- rhombohedral As2Te2S in No. 166: PBEsol, with HSE06's band energies electron momentum relaxation time 92 fs, magnitude of the Seebeck coefficient at an electron concentration of 10¹⁸ cm⁻³ in that model 230 μV K⁻¹, conduction-band density-of-states mass from the HSE06 band structure 0.16 m_0, n-type weighted mobility μ_n(m_d*/m_0)^(3/2) 75 cm²/(V s), c-axis electron mobility (tetragonal, trigonal or hexagonal) 460 cm²/(V s)
- hexagonal Cu6SnSb in No. 187: r2SCAN meta-GGA bulk modulus B_0 116 GPa
- tetragonal Ca2MgSiTe in No. 129: Slack's formula on r2SCAN's elastic constants lattice thermal conductivity estimated with the Slack equation at 300 K 8.7 W/mK
- CsAlO2 in Fd-3m: r2SCANh ε_s 11
- rhombohedral La3Au3BiSb3 in No. 160: Boltzmann equation in r2SCAN r2SCAN BTE coherent share of κ_lat at 300 K 14.22 %, average relative linewidth ⟨Γ/ω⟩ at 300 K from the r2SCAN phonon Boltzmann equation 5.05 %
- trigonal GaAl3N4 in No. 156: a fit to the RPA's screening (on r2SCAN's bands) range-separation parameter μ 1.40 Å⁻¹
- CaTi2SnO6 in Cmc21: r2SCAN meta-GGA net magnetic moment μ 0.0 μ_B/atom
- orthorhombic K4Sr3Bi(CO3)4SeF3 in No. 25: HSE06 with spin-orbit coupling E_g (HSE06+SOC) 1.10 eV, valence-band-edge spin splitting calculated with HSE06 331 meV, VBM k-linear spin-splitting strength (HSE06+SOC) 2.92 eV Å, Rashba character of the spin texture around the valence band maximum in HSE06 51 %, fraction of the valence-band-edge spin texture along a single axis (HSE06) 100 %, overall single-axis fraction of the VBM spin texture (HSE06) 100 %
- rhombohedral Li3Hf3Ta2Co5Ge5 in No. 160, temperature: 600, bands: hse06, doping: 21: Boltzmann transport at a constant relaxation time (r2SCAN's bands fitted to HSE06's, with spin-orbit coupling) Seebeck coefficient at 600 K and a hole concentration of 10²¹ cm⁻³ in the constant relaxation time approximation 169 μV K⁻¹, inertial (conductivity) effective mass at 10²¹ holes/cm³ and 600 K 2.14 m_0, complexity factor N_v*K* for p-type doping of 10²¹ carriers/cm³ at 600 K 2.2, maximum p-type power factor at 600 K (τ = 10 fs) 37.8 μW/(cm K²), p-type PF_max (best axis, 600 K, τ = 10 fs) 49.7 μW/(cm K²), peak σS² along the most favourable axis relative to σS² along the least favourable axis at equal p-type doping (600 K) 3.3
- orthorhombic MgV2Co3Sb3 in No. 44: r2SCAN meta-GGA bulk modulus B_0 144 GPa
- triclinic NbSbF10(110) in No. 2: r2SCAN+rVV10 specific surface energy 0.2 J/m2
- monoclinic K7Ba5Cu7O12 in No. 8, temperature: 300: HSE06 hybrid DFT c-axis κ_l at T = 300 K obtained by solving the BTE at the HSE06 level 1.51 W/mK
- YZrTaO6 in P312: PBE0 volume per atom 13 A^3/atom
- rhombohedral MgCdTeSe in No. 160: r2SCAN+rVV10 modulus of rigidity (G) 15 GPa, elastic modulus (E) 40 GPa
- Na8Li(CN2)3(N3)3 in R3m: r2SCAN meta-GGA volume per atom 14 A^3/atom
- monoclinic Tl3TmF6 in No. 14: HSE06 hybrid DFT (remark: 4f levels left out) theoretical minimum vertical gap between the valence and conduction bands 5.07 eV
- cubic PaB12 in No. 225, gap: HSE06, wavelength: 385, period: 100, width: 30, height: 150: Meep, on r2SCAN extinction ratio of the wire grid at 385 nm 40.2 dB, TM transmittance of the wire-grid polarizer at 385 nm 65 %
- BeI2 in I41/acd, (211) surface: r2SCAN+rVV10 (remark: perhaps lowered by a distortion) specific surface energy 0.3 J/m2
- orthorhombic La2IrSi in No. 38: Eliashberg theory (on r2SCAN's linear response, with PBEsol's spin-orbit correction) γ (r2SCAN, with SOC correction if any) 14.83 mJ/(mol K²), anisotropic Migdal–Eliashberg critical temperature T_c (r²SCAN, SOC-corrected where applicable) 4.9 K, λ_e-ph 0.97, superconducting transition temperature from isotropic Eliashberg theory 4.8 K, relative width of the superconducting gap distribution on the Fermi surface in r2SCAN, with any spin-orbit coupling correction 27 %, clean-limit London penetration depth (r2SCAN, with any spin-orbit correction) 98 nm
- La4Zn2As2O4Te in I4/mmm, temperature: 300: Boltzmann equation in PET-MAD, on a structure that the potential relaxed and DFT didn't average lattice thermal conductivity at 300 K from the Boltzmann transport equation with a machine-learned potential 6.56 W/mK, maximum directional lattice thermal conductivity κ_lat at T = 300 K (BTE with MLIP force constants) 8.54 W/mK, lowest principal lattice thermal conductivity (LTC) at 300 K from a phonon BTE calculation with a machine learning potential (MLP) 2.60 W/mK, highest-to-lowest directional ratio of lattice thermal conductivity κ_l at 300 K obtained by solving the BTE with a machine learning potential (MLP) 3.28, orientation-averaged phonon thermal conductivity at 300 K excluding phonon-isotope scattering (BTE with MLIP force constants) 6.65 W/mK, MLIP-BTE average phonon linewidth normalized by frequency at 300 K 1.88 %
- trigonal Zr4P3Te2 in No. 164: r2SCAN+D4 bulk modulus B_0 55 GPa
- rhombohedral Cs8AuTl6In5 in No. 167: r2SCAN+rVV10 (remark: the magnetic order is undecided) maximum local moment m_max 0.02 Bohr magnetons, saturation magnetic polarisation J_s 0.01 T, magnitude of the spin polarisation P at the Fermi energy 3 %
- rhombohedral Ag3Cu3Ta2Te8 in No. 160, temperature: 600, bands: hse06, carriers: electrons, doping: 19: phonons at Γ and the response to a field (r2SCAN) zero-frequency dielectric constant ε(0) given to AMSET 7.9, effective polar-mode energy E_po 14 meV
- rhombohedral Ca5Sm2Rh in No. 166: r2SCAN, from the optical spectrum ω_p,intra 2.98 eV